First-principles data

formula, symmetry, case, theory, remark, E_form [eV]
Ge4Si11C, "Pm, no. 6", "neutral V_Si defect (site 8 of 11), 32-atom cell, from the pure elements", optB86b-vdW, doubtful: it includes the strain energy of another functional's geometry, 2.54